## K2LiTiCl6 in P-3m1
PBEsol+SOC results
largest atomic spin magnetic moment: 0.855 Bohr magnetons
magnitude of the largest atomic orbital magnetic moment: 0.058 Bohr magnetons

## TiFe2Sn in P4/mmm
MACE-MPA-0 (machine-learned potential) results
elastic modulus C44: 97.67 GPa
ν_VRH: 0.272
longitudinal wave velocity of the polycrystalline aggregate: 5.372 km/s
transverse elastic wave velocity in the polycrystal: 3.007 km/s
Debye characteristic temperature from elastic data: 412.1 K

## Ba3CaSn2O9 (barium calcium tin oxide) in P-3m1, -3% equibiaxial strain in (10-10), other strain components zero
vdW-DF2 results
density of states within about 0.4 eV of the Fermi energy: 0.885 states/eV per atom
strain energy E_s: 23.71 meV atom⁻¹
mean in-plane normal stress in the tension-positive convention: -7.970 GPa

## Yb2AgAuIn4 in Amm2, +1.5% uniaxial strain along [010]
GGA-PBEsol results
strain energy E_s: 1.055 meV atom⁻¹
axial stress under uniaxial loading (tensile positive): 1.074 GPa

## Al5N2P2Bi in I-4m2
revTPSS results
remark: doubtful: it includes the strain energy of another functional's geometry
ΔH_f: -0.45 eV atom⁻¹

## intermetallic Fe9Al2Pt in P-3m1
r²SCAN results
elastic modulus C44: 15.25 GPa
largest atomic spin magnetic moment: 2.885 Bohr magnetons

## titanium(III) oxyfluoride in P4_12_12
r²SCAN results
atomic volume: 11.5 A^3/atom

## SrSb4 (strontium antimonide) in P2_1/c
r²SCAN results
atomic volume: 40.0 A^3/atom

## SiBiTe3 in P2_1/m
rev-vdW-DF2 results
atomic volume: 30.7 A^3/atom

## Ca4BiSe2Cl in I4/mmm
SCAN+rVV10 results
remark: doubtful
electron effective mass m*: 0.41 m_0

## PtNi3O6 (platinum nickel oxide) in R3
rVV10 results
remark: not the ground state
largest atomic spin magnetic moment: 1.375 Bohr magnetons

## Cs2LiCrH6 (cesium lithium chromium hydride) in P-3m1, magnetic ordering: ferromagnetic
LDA+SOC results
largest atomic spin magnetic moment: 2.893 Bohr magnetons
magnitude of the largest atomic orbital magnetic moment: 0.022 Bohr magnetons

## Pb5Sn2Te7 (lead tin telluride) in Immm
GFN1-xTB (tight binding) results
atomic volume: 28.6 A^3/atom

## Mn6FeGaC2 (manganese iron gallium carbide) in Fm-3m
HSE results
calculated VBM–CBM gap: 0.00 eV

## V6NiPd in Pm-3
SevenNet-l3i5 (machine-learned potential) results
remark: without LO-TO splitting
highest optical phonon frequency at Γ: 229 cm⁻¹

## Ba2Mg4Si3GeO14 in Pm
MACE-MPA-0 (machine-learned potential) results
atomic volume: 14.9 A^3/atom